Computed values

| compound | system | method | remark | net Mo GPC at 200 °C [atoms/nm²] |
|---|---|---|---|---|
| Cp2MoH2/purge/O$_{2}$/purge sequence for thermal ALD of Mo on Mo(321) | doses: 10 Pa for 2 s then 100 Pa for 10 s, with 5 s purges | a mean-field microkinetic model on rev-vdW-DF2 (worse than guessing on published processes) | this model missed its lab check; every site acts as a step edge in the model; the precursor already loosens a ligand as it lands; the model has no sink for the precursor's carbon, so any that stays limits growth; saturation is unsure, as dense layers rebuild the surface; self-limited growth, with solid MoO2 favoured | 1.9 |